According to PBEsol, BaRhZn2 in No. 166 has a c33 of 86.92 GPa, a c44 of 9.80 GPa, a free-carrier plasma energy averaged over all directions of 4.232 eV, an intraband plasma energy for polarisation parallel to the basal plane of 4.939 eV, a bare c-axis plasma frequency ωp,c of 2.224 eV and a ⟨ρλ⟩ (orientational average) of 16.49 10⁻¹⁶ Ω m².
At the HSE06 level, CsPN2 in No. 227 shows a lattice constant a of 7.592 Å, a density ρ of 5.825 g/cm³ and a mean distance to the closest neighbouring atom of 2.020 Å.
According to PBEsol, PtZn3 in No. 123 has a Debye temperature (elastic) of 219.5 K.
According to r²SCAN, BeOsSi in No. 107 has an E_f of -0.5 eV/atom.
At the PET-OMAD-S (machine-learned potential) level, Hf2WGa3 in No. 166 shows a bulk modulus B of 145 GPa.
At the HSE06 level, Nb4Pd in No. 69 shows a D(E) averaged from about 0.4 eV below to about 0.4 eV above EF of 0.838 states/eV per atom.
At the HSE06 level, Rb2PtSe2 in No. 71 (on the lattice of Rb2PtS2) shows a computed minimum direct band gap of 2.821 eV.
According to PBEsol, Sr2MgP2 in No. 36 has a CBM effective mass of 0.36 m_0.
According to r2SCAN+D3(BJ), SiP in No. 166 has a lattice constant a of 3.516 Å, a length of lattice vector c of 22.61 Å, a density ρ of 2.430 g/cm³, a mean distance to the closest neighbouring atom of 2.255 Å and a minimum pair distance r_min around Si sites of 2.255 Å. When SiP (Cmc21) is measured, the density is 2.4 g/cm³ (powder).
According to TPSS, Al3P2Sb in P3m1 (-2.4% uniaxial strain along [11-20], other dimensions held) has a strain-induced change in total energy of 5.808 meV atom⁻¹ and an axial stress under uniaxial loading (tensile positive) of -3.293 GPa.
At the evGW0@r2SCAN level, GaAl2P2N in No. 44 shows a computed band gap Eg of 1.9 eV.
At the SG4 level, Al3PAs2 in No. 119 shows a bulk modulus B of 79 GPa.